DFT results

Calculations on O12Si2Y5 (space group No. 12) with BEEF-vdW yield a D(E) averaged from about 0.4 eV below to about 0.4 eV above E_F of 0.555 states/eV per atom.
Calculations on Mg5Co6Al (space group Immm) with mBEEF yield a D(E) averaged from about 0.4 eV below to about 0.4 eV above E_F of 0.695 states/eV per atom, a spin polarization near the Fermi level of -48.71 % and a largest local spin magnetic moment μ_spin of 1.644 μB.
With r2SCAN, we obtain for the yttrium niobium nitride YNbN2 (space group No. 187) a D(E) averaged from about 0.4 eV below to about 0.4 eV above E_F of 0.288 states/eV per atom and a total energy with respect to the P63/mmc-ordered phase of 168.7 meV/atom.
Calculations on the Nb-Mo-W compound Nb2Mo5W5 (space group No. 13) (-0.5% biaxial strain parallel to (001)) with PBEsol yield a D(E) averaged from about 0.4 eV below to about 0.4 eV above E_F of 0.491 states/eV per atom, an E_strained − E_unstrained of 1.366 meV/atom and a half-trace of the in-plane stress tensor (compression negative) of -2.752 GPa.
Calculations on Nb3S5Se3Sn (space group No. 156) (0.5 GPa) with r2SCAN+rVV10 yield a D(E) averaged from about 0.4 eV below to about 0.4 eV above E_F of 0.484 states/eV per atom.
With LDA, we obtain for CGe5Si5Zr (space group No. 156) a D(E) averaged from about 0.4 eV below to about 0.4 eV above E_F of 0.458 states/eV per atom.
Calculations on ZnHg3P8 (space group C2/m) (-0.75% biaxial strain in the (100) plane) with LDA yield a D(E) averaged from about 0.4 eV below to about 0.4 eV above E_F of 0.195 states/eV per atom.
Calculations on C12H12Br4CuN2 (space group P-1) with r2SCAN yield a D(E) averaged from about 0.4 eV below to about 0.4 eV above E_F of 0.086 states/eV per atom.